Computed values

crystal; case; functional; remark; barrier ΔE‡ to the back reaction [eV]
pristine α-quartz SiO2(0001) reconstructed to close the surface with siloxane bridges; reaction ZrCl4 → ZrCl3* + Cl* (dissociative adsorption), simulation cell of area 1.44 nm²; RPBE//r²SCAN+rVV10; "r2SCAN+rVV10 missed its lab check on barriers; another bond may react more easily; may be largely strain"; -0.04